AgSr$_{2}$B$_{2}$S$_{6}$ in C2/m, No. 12 by PBEsol -> spectral reflectance at 589 nm 14.47 %, n at 589 nm 2.174, imaginary part of the refractive index at 589 nm 0.305, n at 193 nm 2.144, imaginary part of the refractive index at 193 nm 1.665
CrAsSe in P2$_{1}$3, No. 198, (001) surface, 9.0 Å thick film by r2SCAN -> valence band maximum below the vacuum level 5.1 eV
BaSr2Bi2 in P-3m1 by PBEsol -> elastic tensor component C$_{33}$ 24.19 GPa, elastic tensor component C$_{44}$ 19.16 GPa, maximum phonon frequency at Γ (simulation cell) 113.1 1/cm, energy of mixing ΔE$_{mix}$ (reference states: Sr$_{3}$Bi$_{2}$ and Ba$_{3}$Bi$_{2}$, both in space group P-3m1) -9.696 meV atom⁻¹, Poisson's ratio (Voigt–Reuss–Hill average) 0.289, aggregate compressional wave velocity V$_{P}$ 2.716 km/s
β-Mn-type Al$_{2}$Mo$_{3}$C, (001) surface, 6.8 Å thick film by rMS-RPBEl (remark: doubtful: it includes the strain energy of another functional's geometry) -> surface formation energy 2.5 J/m^2